Calculated properties

Al2CuLiS4 (I-4) by DFT (r2SCAN) => energy of formation -1.24 eV per atom
Cd2ZnNb (P4/mmm) by RPA@r2SCAN (remark: doubtful: it includes the strain energy of another functional's geometry) => energy of formation 0.02 eV per atom
Al3ZrHf (C2), (4,4) superlattice by LAK (remark: doubtful: it includes the strain energy of another functional's geometry) => energy of formation -0.54 eV per atom
InTlSb4 (P6/mmm), (2,2) superlattice by TPSS (remark: doubtful: it includes the strain energy of another functional's geometry) => energy of formation 0.04 eV per atom
CuCd5 (P4/mmm) by DFT-LDA (remark: doubtful: it includes the strain energy of another functional's geometry) => energy of formation 0.09 eV per atom
AlCrVNb (Ama2) by DFT (PBEsol) => energy of formation -0.08 eV per atom
FeMnWMoV4 (Pmm2), (1,1) superlattice by DFT (r2SCAN) (remark: doubtful: the cells may be in different spin or electronic states, so their differences needn't come from the stated change) => energy of formation -0.04 eV per atom
Ta2Zn3Pt3 (Pmm2), 1 + 1 superlattice by DFT (r2SCAN) => energy of formation -0.38 eV per atom
Ir7CoFe4 (Cmmm) by BEEF-vdW (remark: not the ground state; doubtful: it includes the strain energy of another functional's geometry) => energy of formation 0.04 eV per atom
CoPd3 (P63/mmc) by optPBE-vdW (remark: doubtful: it includes the strain energy of another functional's geometry) => energy of formation 0.08 eV per atom
ZnTa3 (Pm-3n) by DFT (r2SCAN) => energy of formation 0.08 eV per atom
RbGaAsH (P63mc) by optB88-vdW (remark: doubtful: it includes the strain energy of another functional's geometry) => energy of formation -0.50 eV per atom
InCuSeS (I2_12_12_1), (1,1) superlattice by SevenNet-0 (machine-learned potential) => energy of formation -0.47 eV per atom
RuNbO4 (Cmmm), (1,1) superlattice by DFT (PBEsol) => energy of formation -1.89 eV per atom
Z phase (CrNbN) by hybrid DFT (HSE06) (remark: doubtful: it includes the strain energy of another functional's geometry) => energy of formation -0.55 eV per atom
ZrHfTeSe (Pm), (1,1) superlattice by hybrid DFT (HSE06) => energy of formation -1.08 eV per atom